First-principles data

barium copper sulfur fluoride (BaCuSF) (P4/nmm, No. 129) by r²SCAN, Reuss's bound at 300 K → bulk modulus in the Reuss approximation at T = 300 K from the r2SCAN meta-GGA 60.7 GPa
dicobalt boride (Co2B) (I4/mcm, No. 140) by r²SCAN, Reuss's bound at 300 K → bulk modulus in the Reuss approximation at T = 300 K from the r2SCAN meta-GGA 263.8 GPa
CaTh3N4 (Pm-3m, No. 221) by r²SCAN+rVV10, Reuss's bound at 300 K → bulk modulus in the Reuss approximation at T = 300 K from the r2SCAN meta-GGA 168.7 GPa
inverse perovskite Eu3SnO by r²SCAN, Reuss's bound at 300 K → bulk modulus in the Reuss approximation at T = 300 K from the r2SCAN meta-GGA 53.4 GPa
TiAsTe (Immm, No. 71) by r²SCAN+rVV10, Reuss's bound at 300 K → bulk modulus in the Reuss approximation at T = 300 K from the r2SCAN meta-GGA 84.9 GPa
GdGaSn2 (P4/mmm) by r²SCAN, Reuss's bound at 300 K → bulk modulus in the Reuss approximation at T = 300 K from the r2SCAN meta-GGA 60.3 GPa